DFT results

monoclinic ZrO$_{2}$(010) slab contacted on both sides by TiN(001), with a surplus of 5.5 O atoms nm⁻², mean line of the regular O atoms 3 to 5.5 Å from the metal in the monoclinic ZrO2(010) in a stack by PBEsol on r2SCAN geometries (remark: one small model of the interface) → std. dev. over atoms of the initial-state O 1s BE shift 0.24 eV
HfO2 on Ge(001), mean line of the regular O atoms inside the amorphous HfO2 in a stack by PBEsol on HSE06 geometries (remark: one small model of the interface) → std. dev. over atoms of the initial-state O 1s BE shift 0.22 eV
In-Ga-Zn oxide (amorphous, 5:1:6 metal atomic ratio), 90 O atoms, defect-free, quenched sample 2 by r2SCAN (remark: not checked against measurements; a learned potential made the glass) → σ of the initial-state O 1s CLS over atoms 0.32 eV, lowest O 1s binding energy relative to the mean over O atoms (initial state) -0.70 eV, maximum initial-state O 1s binding-energy shift relative to the mean over these atoms 0.75 eV
TiN(001)/a-HfO$_{2}$/TiN(001) stack with 5.2 extra O atoms per nm², mean line of the regular O atoms 3 to 5.5 Å from the metal in the amorphous HfO2 in a stack by PBEsol on r2SCAN geometries (remark: one small model of the interface; the stack has a lower, rebuilt form) → std. dev. over atoms of the initial-state O 1s BE shift 0.27 eV
In-Ga-Zn oxide (amorphous, 1:3:6 metal atomic ratio), 84 O atoms, defect-free, quenched sample 3 by r2SCAN (remark: not checked against measurements; a learned potential made the glass) → σ of the initial-state O 1s CLS over atoms 0.32 eV, lowest O 1s binding energy relative to the mean over O atoms (initial state) -0.68 eV, maximum initial-state O 1s binding-energy shift relative to the mean over these atoms 1.12 eV
amorphous InGaZnO4, 96 O atoms, defect-free, quenched sample 6 by r2SCAN (remark: not checked against measurements; a learned potential made the glass) → σ of the initial-state O 1s CLS over atoms 0.36 eV, lowest O 1s binding energy relative to the mean over O atoms (initial state) -1.06 eV, maximum initial-state O 1s binding-energy shift relative to the mean over these atoms 0.78 eV
amorphous InZnO_x (In/Zn = 5/1), 102 O atoms, defect-free, quenched sample 1 by r2SCAN (remark: not checked against measurements; a learned potential made the glass) → σ of the initial-state O 1s CLS over atoms 0.31 eV, lowest O 1s binding energy relative to the mean over O atoms (initial state) -0.86 eV, maximum initial-state O 1s binding-energy shift relative to the mean over these atoms 0.69 eV
amorphous SiO$_{2}$ capped with amorphous Al$_{2}$O$_{3}$, mean line of the regular O atoms inside the amorphous SiO2 in a stack by PBEsol on HSE06 geometries (remark: one small model of the interface) → std. dev. over atoms of the initial-state O 1s BE shift 0.16 eV
amorphous SiO$_{2}$ on (010) β-Ga$_{2}$O$_{3}$, mean line of the regular O atoms inside the β-Ga2O3 in a stack by PBEsol on HSE06 geometries (remark: one small model of the interface) → std. dev. over atoms of the initial-state O 1s BE shift 0.21 eV
In-Ga-Zn oxide (amorphous, 1:3:2 metal atomic ratio), 96 O atoms, defect-free, quenched sample 1 by r2SCAN (remark: not checked against measurements; a learned potential made the glass) → σ of the initial-state O 1s CLS over atoms 0.33 eV, lowest O 1s binding energy relative to the mean over O atoms (initial state) -0.95 eV, maximum initial-state O 1s binding-energy shift relative to the mean over these atoms 0.80 eV
SiO2 on diamond(111), mean line of the regular O atoms inside the amorphous SiO2 in a stack by PBEsol on HSE06 geometries (remark: one small model of the interface) → std. dev. over atoms of the initial-state O 1s BE shift 0.16 eV
amorphous InGaO_x (In/Ga = 3/1), 108 O atoms, defect-free, quenched sample 1 by r2SCAN (remark: not checked against measurements; a learned potential made the glass) → σ of the initial-state O 1s CLS over atoms 0.36 eV, lowest O 1s binding energy relative to the mean over O atoms (initial state) -0.89 eV, maximum initial-state O 1s binding-energy shift relative to the mean over these atoms 1.24 eV